compound	case	method	remark	result
O3 on the fully Si–H terminated 4H-SiC(0001) surface	adsorbed without dissociation, 1.02/nm²	r²SCAN+rVV10	at best metastable, as a reacted form is lower in r2SCAN+rVV10	shortest nonbonded O···H distance between adsorbate O and surface H 2.44 Å; largest change in d(O–O) from the free to the adsorbed molecule 0.005 Å
hydroxyl-covered anatase TiO2(001) with a terminal OH density of 4.7 × 10¹⁴ cm⁻²	surface Ti atom (bonded to 5 O, and to N of the adsorbate; 1.5 Å below the adsorbate-free surface's top heavy atom) beside intact adsorbed SiMe3(NMe2), areal coverage of 0.78 per square nanometer	r²SCAN+rVV10	the real surface's full reconstruction is left out; at best metastable, as a reacted form is lower	shortest Ti–O bond 1.84 Å; largest bonded Ti–O distance 2.04 Å; surface–adsorbate Ti–N bond length 2.44 Å
hydroxylated monoclinic ZrO2(-111), with 4.5 bridging OH per nm²	reaction EtOH → OEt* + H* (by O-H scission; EtOH = ethanol), 1.33 nm² cell	r²SCAN+rVV10	this method missed its lab check on barriers; a lower path may exist; includes a rearrangement of the surface	reaction barrier from the adsorbed state 0.52 eV
a-GaZnO (Ga:Zn = 2:1)	Ga atom (bonded to 4 O at 1.83 to 1.90 Å) (the 3rd highest in coupling of 3 such), non-defective cell, melt-quench realization 1	LAK on r²SCAN geometries	such values missed their lab check; a learned potential made the glass	⁷¹Ga C_Q -20.2 MHz
NEt3 adsorbed on W(110), with half a layer of O in threefold hollows (2×1)	coverage 0.88 per nm², intact	rev-vdW-DF2	not checked against measurements	adsorption energy E_ads (negative = exothermic) -0.77 eV
reaction Ti(CH3CH(CH3)O)2(NH)* → Ti(CH3CH(CH3)O)(NH)* + CH3CH(CH3)O* on N/Ti-terminated TiN(100)	-	rev-vdW-DF2	this method puts whole depositions too far uphill	reaction energy with each species adsorbed separately 1.16 eV
gaseous MgCp(SH)	name: (cyclopentadienyl)(sulfanyl)magnesium	ωB97X-D3(BJ)	-	Hirshfeld charge of the magnesium atom 0.52 e; charge on the Cp moiety from Hirshfeld population analysis -0.19 e; Hirshfeld charge on the SH ligand -0.34 e
Cr_i (intralayer) in free-standing monolayer 2H-MoS2	-	r²SCAN+rVV10	the same atoms are lower as another defect; not checked against measurements	binding energy of the free neutral atom to the sheet (positive if bound) -0.21 eV